Crystal, Space group, Method, Remark, Mixing energy relative to Ca2WO5 and Sr2WO5 in the C2 structure [meV atom⁻¹]
triclinic SrCaWO5, P1, LAK, doubtful: it includes the strain energy of another functional's geometry, 11.35